otherwise H-saturated Si(110) surface, band of the antisymmetric Si-H stretch of SiH2 bonded to Cl and Si (one mode per cell) at the reacting site after the step SiH2Cl2(g) → SiH2Cl* + Cl* (at two bonded surface atoms (bare Si and bare Si)), simulation cell of 1.3 nm² / DFT-PBEsol (remark: not checked against measurements; the product may have lower forms; rough, from few k-points) / infrared intensity (per cell, summed over both in-plane directions) 120 km/mol
hydroxylated monoclinic HfO2(-111), with 2.3 terminal OH and 2.3 bridging OH per nm², band of the skeletal bend at Hf bonded to seven O (mixed with the Hf-O stretch of O bonded to C and Hf; antisymmetric Hf-O stretch of O bonded to C and two Hf; one mode per cell) at the reacting site after the step O-H* + Hf(OMe)4 → O-Hf(OMe)3* + MeOH, 1.3 nm² cell / rev-vdW-DF2 (remark: not checked against measurements; the product may have lower forms; less sure, as it couples to atoms that were held) / infrared intensity (per cell, field normal to the surface) 27 km/mol
β-Si3N4(0001) with 6.0 NH2 and 6.0 NH per nm², band of the Si-N stretch of NH2 bonded to Si (mixed with the motion of the slab's own bonds; one mode per cell) at the reacting site after the step N-H* + HfCp(NMe2)3 → N-Hf(C5H5)(NMe2)2* + HNMe2, 1.5 nm² cell / r2SCAN+rVV10 (remark: not checked against measurements; the product may have lower forms) / infrared intensity (per cell, field normal to the surface) 1.0 km/mol
α-cristobalite SiO2(101) with a single-silanol density of 4.9 nm⁻², band of the symmetric C-H stretch of CH3 bonded to O (2 modes per cell) at the reacting site after the step O-H* + Si(nPr)(OMe)3 → O-Si(nPr)(OMe)2* + MeOH, simulation cell of 1.6 nm² / rev-vdW-DF2 (remark: not checked against measurements; the product may have lower forms) / infrared intensity (per cell, field normal to the surface) 41 km/mol
hydroxylated (0001) surface of α-Al2O3 at a bridging OH coverage of 15.3 nm⁻², band of the Si-O stretch of O bonded to two Al and Si (mixed with the skeletal bend at Si bonded to three C and O; one mode per cell) at the reacting site after the step O-H* + SiMe3Cl → O-SiMe3* + HCl, simulation cell of 1.4 nm² / rev-vdW-DF2 (remark: not checked against measurements; the product may have lower forms) / infrared intensity (per cell, field normal to the surface) 140 km/mol